La2Cu3Ga6 [P31m], point defect Cu_{Ga}× (3-fold site), 33-atom cell by r2SCAN+SOC -> near-Fermi-level density of states (DOS, window half-width ≈ 0.4 eV) 0.481 states/eV per atom
Hf6HgBiPb [P-6] by r²SCAN -> volume 22.5 Å3/atom
inverse Heusler Fe2NiGa(110) surface, 8.0 Å film by r²SCAN -> E_vac − E_F 4.82 eV
Cd2Zn2Se3Te [Pm], As substituting for Se (site 5 of 6), 1 in 12 by LDA (remark: doubtful) -> cell spin magnetic moment 0.333 μB, highest spin moment of any atom 0.169 μB
2H-WS2 [P63/mmc], Rh substituting for W, 1 in 8 by MACE-MPA-0+D3(BJ) (machine-learned potential) -> energy of substitution 2.24 eV
CaAu2GaGe(100) surface [P4/nmm], 8.6 Å film by HSE -> calculated band gap 0.00 eV
Cd5HgO6 [C2/m] by rev-vdW-DF2 -> mixing energy relative to HgO and CdO in the C2/c structure 21.73 meV/atom
Tl2MnSiSe4 [I-42m], point defect Tl_{Si}×, 32-atom cell, from the pure elements by LDA (remark: not the ground state; doubtful: it includes the strain energy of another functional's geometry) -> E_f 1.32 eV